Simulation summary

[r²SCAN+rVV10 on rev-vdW-DF2 geometries] theta-TaN(0001) terminated by Ta, ordered monolayer of the thiol C12H26S (R-SH → RS* + ½ H2, R = dodecyl), 5.38 molecules per nm², 2 per cell (remark: not checked against measurements): bare-substrate work function = 5.24 eV
[optB88-vdW on rev-vdW-DF2 geometries] clean Ag(111) single-crystal surface, ordered monolayer of the carboxylic acid C7H6O2 (R-COOH → RCOO* + ½ H2, R = phenyl), 4.63 molecules per nm², 2 per cell (remark: not checked against measurements; noisy by about 0.05 eV): bare-substrate work function = 4.79 eV
[rev-vdW-DF2] clean Ir(111) single-crystal surface, ordered monolayer of the sulfonic acid C8H18O3S (R-SO3H → RSO3* + ½ H2, R = octyl), 5.24 molecules per nm², 1 per cell (remark: not checked against measurements): bare-substrate work function = 5.79 eV
[optB88-vdW on rev-vdW-DF2 geometries] bare CoSi2(111), ending in a Si-Co-Si trilayer, ordered monolayer of the carboxylic acid C9H18O2 (R-COOH → RCOO* + ½ H2, R = octyl), 4.1 molecules per nm², 2 per cell (remark: not checked against measurements; noisy by about 0.05 eV): bare-substrate work function = 5.32 eV